Calculated properties

According to PBE, V12CdHgGe2 (Fm-3) (remark: doubtful: it includes the strain energy of another functional's geometry) has a V6HgGe–V6CdGe mixing energy (Pm-3 endmembers as reference) of -1.844 meV/atom.